DFT results

formula  symmetry  functional  result
PdPt3  Pm-3m  PBEsol  shear modulus (VRH average) 71.93 GPa; Hill-averaged Young's modulus 198.2 GPa; maximum phonon frequency at Γ (simulation cell) 210.6 cm^-1; direction-averaged ω$_{p}$ 7.801 eV; direction-averaged resistivity scaling figure of merit (ρ$_{0λ}$) 4.050 10⁻¹⁶ Ω m²; Poisson's ratio (Voigt–Reuss–Hill average) 0.378
Ni$_{2}$CoFe  Pmmm  EAM (force field)  shear modulus (VRH average) 64.41 GPa; Hill-averaged Young's modulus 170.7 GPa
In3Ga3P3SbAs2  Cm  PET-OMAD-S (machine-learned potential)  shear modulus (VRH average) 28.31 GPa; Hill-averaged Young's modulus 73.23 GPa; maximum phonon frequency at Γ (simulation cell) 337.9 cm^-1; enthalpy of mixing ΔH$_{mix}$ from the P1 end members InGaPAs and InGaPSb 15.82 meV atom⁻¹; Poisson's ratio (Voigt–Reuss–Hill average) 0.293; hardness (Vickers, empirical estimate) 4.275 GPa
Ge3Si7  Imm2  GFN1-xTB (tight binding)  shear modulus (VRH average) 42.55 GPa; Hill-averaged Young's modulus 108.5 GPa